Simulation summary

compound; space group; method; isotropic Migdal–Eliashberg critical temperature including the spin-orbit interaction [K]
CuAu-type BiLi; -; isotropic Eliashberg theory in PBEsol, with spin-orbit coupling; 1.4
AgLuPb; F-43m, No. 216; isotropic Eliashberg theory in PBEsol, with spin-orbit coupling; 0.0